DFT results

| compound | symmetry | case | functional | remark | A_iso(⁸⁹Y) [MHz] | axial component b of the ⁸⁹Y hyperfine tensor (where A∥ = a + 2b) [MHz] |
|---|---|---|---|---|---|---|
| bixbyite yttrium(III) oxide | - | Ge_Y-Hf_Y complex, charge -1, spin 1/2, on the Y site with 6 O at a mean 2.28 Å and the Y site with 6 O at a mean 2.28 Å, about C1 symmetry, nucleus: Y with 6 O at 2.27 to 2.33 Å, 3.3 Å from the atom with the most spin | r2SCAN on HSE06 geometries | the isotropic part lacks core polarization | 0.92 | -0.76 |
| ZrSiO4 | I41/amd | La on Zr's site next to Y on Zr's site, charge 0, spin 1, about C1 symmetry, nucleus: Y with 8 O at 2.20 to 2.62 Å, part of the defect, 6.04 Å from the atom with the most spin | DD-PBE0 on HSE06 geometries | the defect's images may have set the spin's place; the isotropic part lacks core polarization | 4.45 | -0.89 |
| alpha-aluminium oxide | - | Mg_Al-Y_Al complex, charge +2, spin 3/2, about C1 symmetry, nucleus: Y with 8 O at 2.07 to 3.00 Å, part of the defect, 3.05 Å from the atom with the most spin | DD-PBE0 on HSE06 geometries | the isotropic part lacks core polarization | -6.88 | -1.20 |
| zircon-type hafnium orthosilicate | - | N_O-Y_Hf complex, charge 0, spin 1, about Cs symmetry, nucleus: Y with 7 O at 2.19 to 2.38 Å and 1 N at 2.68 Å, part of the defect, 2.68 Å from the atom with the most spin | HSE06 | the isotropic part lacks core polarization | 0.57 | -1.22 |